DFT results

1. IrSiO4 [#4]: r²SCAN (remark: the magnetic order is undecided) net spin moment 0.0 Bohr magnetons per atom
2. InPd8Ni4Sc3 [#139]: r²SCAN net spin moment 0.1 Bohr magnetons per atom
3. Fe6Mn2Ta [#36]: r²SCAN net spin moment 1.9 Bohr magnetons per atom
4. Mn2MgTe3 [#139]: r2SCAN+rVV10 net spin moment 0.0 Bohr magnetons per atom
5. BaScCo3 [R3m]: r²SCAN net spin moment 0.7 Bohr magnetons per atom
6. Ru2MgO5 [#44]: r²SCAN net spin moment 0.0 Bohr magnetons per atom
7. V4SrO10 [#2]: r2SCAN+U (remark: the magnetic order is undecided) net spin moment 0.1 Bohr magnetons per atom
8. NbFe2Rh3 [P-3m1]: r²SCAN (remark: the magnetic order is undecided) net spin moment 0.0 Bohr magnetons per atom
9. Nb2NiN4 [#15]: r²SCAN net spin moment 0.0 Bohr magnetons per atom
10. TiBa2SiO6 [#166]: r²SCAN net spin moment 0.0 Bohr magnetons per atom
11. RuMnSb2 [#164]: r2SCAN+rVV10 net spin moment 0.0 Bohr magnetons per atom
12. Ag3Sc2Sb3 [#38]: r2SCAN+rVV10 net spin moment 0.0 Bohr magnetons per atom
13. Al2MgGeN4 [#31]: r²SCAN net spin moment 0.0 Bohr magnetons per atom
14. Bi3Cu [#64]: r2SCAN+rVV10 net spin moment 0.0 Bohr magnetons per atom
15. Al4Ga7As11 [#44]: r²SCAN net spin moment 0.0 Bohr magnetons per atom
16. Ti2PtO6 [#15]: r²SCAN net spin moment 0.0 Bohr magnetons per atom
17. Pd3Ca5Te2 [#63]: r²SCAN net spin moment 0.0 Bohr magnetons per atom
18. FeNb2 [#136]: r²SCAN net spin moment 0.0 Bohr magnetons per atom
19. Pb2F3 [#6]: r2SCAN+rVV10 net spin moment 0.0 Bohr magnetons per atom
20. Zn2MnHf [#225]: r²SCAN net spin moment 0.8 Bohr magnetons per atom
21. AgBiO3 [R-3]: r2SCAN+rVV10 net spin moment 0.0 Bohr magnetons per atom
22. GaMo3C2 [#26]: r²SCAN net spin moment 0.0 Bohr magnetons per atom
23. RuSF2 [#4]: r2SCAN+rVV10 (remark: the magnetic order is undecided) net spin moment 0.0 Bohr magnetons per atom
24. Mg3VN2Se2 [P21/c]: r2SCAN+rVV10 (remark: the magnetic order is undecided) net spin moment 0.1 Bohr magnetons per atom